Calculated properties

With a mean-field microkinetic model on rev-vdW-DF2 (worse than guessing on published processes), we obtain for thermal ALD of Ti5Si3 on Si/Ti-terminated Ti5Si3(0001) from Ti(N(CH3)2)2Cl2, then SiH3N(CH3)2 (doses: 10 Pa for 2 s then 100 Pa for 10 s, with 5 s purges) (remark: this model missed its lab check; growth from the precursor alone may be false; the model has no sink for the precursor's carbon, so any that stays limits growth; no growth of Ti5Si3; that may be false, as this functional puts deposition too far uphill; not yet steady) a net Si GPC at 200 °C of 0.035 atoms/nm² and a net Ti GPC at 200 °C of 0.017 atoms/nm².